Simulation summary

LDA on r2SCAN+rVV10 geometries gives a free-standing (001) slab of monoclinic (P21/c) Hf₀.₅Zr₀.₅O₂ with 4 cation layers (Hf/Zr in alternate layers, double-sided adsorption, 2 H₂O per side, cell area 27 Å²) (remark: not checked against measurements) a total energy referenced to the bulk monoclinic (P21/c) crystal and isolated H₂O molecules at T = 0 K of -163.7 meV per cation and an E(parent bulk) − E(monoclinic P21/c bulk) of 0.3 meV per cation.

transition-state theory on rev-vdW-DF2//r2SCAN+rVV10 (no better than guessing on published processes) predicts that the initial uptake of bis(ethylcyclopentadienyl)ruthenium after the inhibitor bis(dimethylamino)dimethylsilane (100 Pa; a full layer wherever it stays) on clean Ru(0001) vs. methylated amorphous SiO₂ as a proxy for SiOCH, with Si-CH₃ and OH densities of 2.8 and 1.4 nm⁻² (precursor partial pressure 10 Pa) (remark: this method missed its lab check on sticking probabilities; first steps on ideal surfaces, not a film's selectivity; one patch of a glass that a learned potential made; the slab may have a lower form; this approach missed its lab check on selectivity; uptake on Ru(0001) is rough; uptake on SiOCH may be too high) has a log10(R_Ru(0001)/R_SiOCH) for uptake at 150 °C of 21.3, a log10(R_Ru(0001)/R_SiOCH) for uptake at 250 °C of 16.1 and a log10(R_Ru(0001)/R_SiOCH) for uptake at 350 °C of 12.8.

PBEsol predicts that the band of the scissor of NH2 bonded to Si (2 modes per cell) on a-Si₂N₂O surface model with a mixed termination of NH₂ at 1.7/nm², OH at 3.4/nm² and NH at 3.4/nm² (A_cell = 1.2 nm²) (remark: not checked against measurements; one small patch, and a learned potential made the glass) has an infrared intensity I⊥ (per cell, field perpendicular to the surface plane) of 67 km/mol.

r2SCAN-D4//ωB97X-D3(BJ) gives the post-reactive complex in the gas-phase abstraction reaction of RhF₆ with CH₃ to give RhF₅ and CH₃F (spin triplet) (remark: not checked against measurements) a ΔH(298 K) relative to separated reactants of -279.1 kJ/mol.

r2SCAN on r2SCAN+rVV10 geometries predicts that a C atom (in C4F5; bonded to 2 F and C; 1.1 Å above the adsorbate-free surface's top heavy atom) of reacted hexafluorobutadiene (split into C4F5 (on Si) and F (on Si)) on Si(100)-(2×1), with one OH and one H on each dimer, and every OH on the same side of the row (coverage 0.85 per nm²) (remark: other products may be lower) has a Q_Bader of C (ground state) of 0.93 e.

RPBE-D3//r2SCAN+rVV10 gives O₂ adsorbed on an amorphous SiO₂ surface carrying 4.1 F per nm² (molecularly adsorbed at 0.69 per nm²) (remark: not checked against measurements; one small patch, and a learned potential made the glass; the surface is metastable, as it has a lower form) an adsorption energy (negative if bound) of -0.12 eV.

rev-vdW-DF2 gives orthorhombic tungsten phosphide a d_min(P-P) of 2.814 Å, a d_min(P-W) of 2.471 Å and a d_min(W-W) of 2.859 Å.

r2SCAN + Boltzmann transport with a constant mean free path gives Ir₃Sn₇ in Im3̄m (structure optimized with r2SCAN) (remark: not checked against measurements) a relative resistivity change in a transverse magnetic field (orbital effect, averaged over three axes, B times mean free path of 100 T nm) of 3.8 %, a relative resistivity change in a transverse magnetic field (orbital effect, averaged over three axes, B times mean free path of 1000 T nm) of 200 %, an orbital Δρ/ρ (B ∥ I, three-axis average, Bℓ = 100 T nm) of 0.67 % and an orbital Δρ/ρ (B ∥ I, three-axis average, Bℓ = 1000 T nm) of 4.7 %.

HSE06 on r2SCAN geometries gives an O atom (bonded to 3 In; 3.19 Å from the defect) at interstitial H (charge -1; as a hydroxyl; nearest metals In at 2.6 Å, In at 2.7 Å, In at 3.0 Å, In at 3.2 Å and In at 3.2 Å) in amorphous form of In₂O₃ (remark: such values missed their lab check; a learned potential made the glass; it may ionize in a larger cell; metals trap two of the electrons, and in HSE06 such forms are almost never as stable as charge +1; includes a lasting rearrangement of the glass) a ¹⁷O quadrupole coupling constant (C_Q) of 3.97 MHz.

r2SCAN on r2SCAN+rVV10 geometries predicts that an F atom (bonded to Al of the surface; 2.3 Å above the adsorbate-free surface's top heavy atom) of reacted WF6 (split into F4W (on Al and O) and 2 × F (on Al)) on bare (0001) surface of α-Al₂O₃ (areal coverage of 0.73 per square nanometer) (remark: other products may be lower) has a Q_Bader of F (ground state) of -0.85 e, a Bader charge on F in the core-hole state, including the charge of the hole of 0.01 e and an increase in the adsorbate's Bader electron population with the core hole (an overestimate of the charge transfer) of 0.15.

ωB97X-D3(BJ) gives the ligand-exchange pathway from Rh(CH₂CHCH₂)₃ + BCl₃ to Rh(CH₂CHCH₂)₂Cl + BCl₂CH₂CHCH₂ in the gas phase a r(Rh–C) of the reacting bond in the first reactant of 2.13 Å, a Mayer bond order (MBO) of the reactive Rh–C bond in the first reactant of 1.77, a first reactant's Hirshfeld charge on rhodium of 0.39 e, a length of the boron–chlorine bond that reacts in the second reactant of 1.74 Å, a BO_Mayer(B–Cl) of the reacting bond in reactant 2 of 1.33 and a Hirshfeld partial charge on the B atom of the second reactant of 0.16 e.

r2SCAN+rVV10 gives the reaction Si-O + H2 → Si-H + H-O of one molecule with one Si-O bond in amorphous HfSiO₄ network (averaged over 3 representative bonds) (remark: this method missed its lab check on reaction energies; a learned potential made the glass; the search is unsure in glasses with a metal; at some sites the attacked bond doesn't fully break) a reaction energy relative to the gas-phase molecule and the pristine glass (negative = exothermic) of 1.50 eV.

LDA on r2SCAN geometries predicts that the extrinsic-type stacking fault on the (111) plane of aluminum nitride in F4̄3m (remark: not checked against measurements) has a planar fault energy of -159 mJ/m².

HSE06//r2SCAN+rVV10 predicts that initially unmodified, bare monoclinic ZrO₂(1̄11) in which 6.8 O per square nanometre have each given way to 2 F (A = 1.33 nm² per surface cell) has an E_vac(modified) − E_vac(unmodified), each relative to the potential deep in the slab of 2.37 eV.

HSE06 gives Sr and Zr co-doped wurtzite AlN (25% and 25% of cation sites, respectively) (zero external stress, random alloy modelled by one Al₂₄Sr₁₂Zr₁₂N₄₈ SQS, no domain walls) (remark: not checked against measurements) a piezoelectric stress coefficient e33 of 1.86 C/m2, a piezoelectric stress coefficient e31 of -0.42 C/m2, a piezoelectric stress coefficient e15 of -0.32 C/m2 and a thin-film piezoelectric stress constant e31,f (clamped) of -1.69 C/m2.

r2SCAN-D4//ωB97X-D3(BJ) gives the gas-phase dissociative ionization e⁻ + nPrCHO → CH3CH2CHCHO⁺ (rearranged) + H + 2 e⁻ (parent molecule: butanal) an Eth (thermochemical, 0 K) of 10.44 eV.